Calculated properties

We ran ωB97M-V//ωB97X-D3(BJ) on the gas-phase dissociative ionization e⁻ + Ga(MeCp)Me → GaMe⁺ + MeCp + 2 e⁻ (remark: not checked against measurements) and found that its reaction threshold energy from thermochemistry at 0 K is 8.92 eV.
We ran PBE0-D3(BJ)//ωB97X-D3(BJ) on the gas-phase dissociative ionization e⁻ + NbS2 → NbS + S⁺ + 2 e⁻ (remark: not checked against measurements) and found that its reaction threshold energy from thermochemistry at 0 K is 15.27 eV.
We ran PBE0-D3(BJ)//ωB97X-D3(BJ) on the gas-phase ion-pair formation e⁻ + SnFCl → SnCl⁺ + F⁻ + e⁻ (remark: not checked against measurements) and found that its reaction threshold energy from thermochemistry at 0 K is 8.93 eV.
When the gas-phase dissociative electron attachment e⁻ + NbF4(NHMe) → NbF4 + NHMe⁻ is calculated with r²SCAN-D4//ωB97X-D3(BJ) (remark: not checked against measurements), the reaction threshold energy from thermochemistry at 0 K is 3.05 eV.
When the gas-phase dissociative ionization e⁻ + SiHMe(OEt)2 → SiMe(OEt)2⁺ + H + 2 e⁻ is calculated with CCSD(T)//ωB97X-D3(BJ) (remark: not checked against measurements), the reaction threshold energy from thermochemistry at 0 K is 9.83 eV.
We ran PBE0-D3(BJ)//ωB97X-D3(BJ) on the electron-impact fragmentation of SbF4 gas into the cation SbF3⁺ and the atomic anion F⁻ (remark: not checked against measurements) and found that its reaction threshold energy from thermochemistry at 0 K is 10.34 eV.
When the electron-impact fragmentation of WOI2 gas into the cation WOI⁺ and the atomic anion I⁻ is calculated with CCSD(T)//ωB97X-D3(BJ) (remark: not checked against measurements; some of this molecule's thresholds have a large triples correction), the reaction threshold energy from thermochemistry at 0 K is 8.51 eV.
We ran CCSD(T)//ωB97X-D3(BJ) on the gas-phase dissociative electron attachment e⁻ + GeCl(NMe2) → GeCl + NMe2⁻ (remark: not checked against measurements) and found that its reaction threshold energy from thermochemistry at 0 K is 2.91 eV.
When the gas-phase dissociative electron attachment e⁻ + ZnMe(hmds) → Zn(hmds) + CH3⁻ (hmds: bis(trimethylsilyl)amido) is calculated with PBE0-D3(BJ)//ωB97X-D3(BJ) (remark: not checked against measurements), the reaction threshold energy from thermochemistry at 0 K is 3.26 eV.
We ran CCSD(T)//ωB97X-D3(BJ) on the gas-phase ion-pair formation e⁻ + In(NH2)3 → In(NH2)2⁺ + NH2⁻ + e⁻ (remark: not checked against measurements) and found that its reaction threshold energy from thermochemistry at 0 K is 9.06 eV.
When the gas-phase dissociative ionization e⁻ + SbH2Me → SbH2 + CH3⁺ + 2 e⁻ is calculated with PBE0-D3(BJ)//ωB97X-D3(BJ) (remark: not checked against measurements), the reaction threshold energy from thermochemistry at 0 K is 12.35 eV.
When the gas-phase dissociative ionization e⁻ + SbEt → Sb + C2H5⁺ + 2 e⁻ is calculated with ωB97M-V//ωB97X-D3(BJ) (remark: not checked against measurements), the reaction threshold energy from thermochemistry at 0 K is 9.94 eV.
We ran CCSD(T)//ωB97X-D3(BJ) on the gas-phase dissociative electron attachment e⁻ + GeCl(OH)3 → GeCl(OH)2⁻ + OH (remark: not checked against measurements) and found that its reaction threshold energy from thermochemistry at 0 K is 1.39 eV.
We ran B2GP-PLYP-D3(BJ)//ωB97X-D3(BJ) on the gas-phase dissociative ionization e⁻ + GeCl2(OiPr) → GeCl2⁺ + OiPr + 2 e⁻ (remark: not checked against measurements) and found that its reaction threshold energy from thermochemistry at 0 K is 11.96 eV.
When the gas-phase DI channel e⁻ + SiH2ClBr → 2e⁻ + SiH2Br⁺ + Cl is calculated with ωB97M-V//ωB97X-D3(BJ) (remark: not checked against measurements), the reaction threshold energy from thermochemistry at 0 K is 12.41 eV.
We ran r²SCAN-D4//ωB97X-D3(BJ) on dissociative electron ionisation of an isolated HfOF2 molecule giving neutral HfOF, F⁺ and 2 outgoing electrons (remark: not checked against measurements) and found that its reaction threshold energy from thermochemistry at 0 K is 23.83 eV.
When the gas-phase dissociative electron attachment e⁻ + ZrFCl → ZrF + Cl⁻ is calculated with r²SCAN-D4//ωB97X-D3(BJ) (remark: not checked against measurements; a ground state's spin is unsure), the reaction threshold energy from thermochemistry at 0 K is 1.78 eV.
When dissociative electron ionisation of an isolated HfOBr molecule giving neutral HfBr, O⁺ and 2 outgoing electrons is calculated with ωB97M-V//ωB97X-D3(BJ) (remark: not checked against measurements), the reaction threshold energy from thermochemistry at 0 K is 21.15 eV.
When the gas-phase dissociative ionization e⁻ + SiH3(Me-amd) → SiH3 + Me-amd⁺ (rearranged) + 2 e⁻ (Me-amd: N,N'-dimethylacetamidinato) is calculated with CCSD(T)//ωB97X-D3(BJ) (remark: not checked against measurements), the reaction threshold energy from thermochemistry at 0 K is 12.17 eV.
We ran PBE0-D3(BJ)//ωB97X-D3(BJ) on the gas-phase ion-pair formation e⁻ + FeCp(SiH3)(CO)2 → FeCp(CO)2⁺ + SiH3⁻ + e⁻ (remark: not checked against measurements; the double hybrid and the other functionals disagree) and found that its reaction threshold energy from thermochemistry at 0 K is 8.09 eV.
When dissociative electron ionisation of an isolated C2H3Cl molecule giving neutral CH2CCl, H⁺ and 2 outgoing electrons (parent molecule: chloroethylene) is calculated with PBE0-D3(BJ)//ωB97X-D3(BJ), the reaction threshold energy from thermochemistry at 0 K is 18.08 eV.
When the gas-phase dissociative electron attachment e⁻ + SiEtCl → SiCl + C2H5⁻ is calculated with PBE0-D3(BJ)//ωB97X-D3(BJ) (remark: not checked against measurements), the reaction threshold energy from thermochemistry at 0 K is 3.23 eV.
When the gas-phase dissociative electron attachment e⁻ + GaCl3(OMe2) → GaCl2(OMe2) + Cl⁻ is calculated with r²SCAN-D4//ωB97X-D3(BJ) (remark: not checked against measurements), the reaction threshold energy from thermochemistry at 0 K is 0.79 eV.
When the gas-phase DI channel e⁻ + SbFBr → 2e⁻ + SbBr⁺ + F is calculated with CCSD(T)//ωB97X-D3(BJ) (remark: not checked against measurements), the reaction threshold energy from thermochemistry at 0 K is 12.54 eV.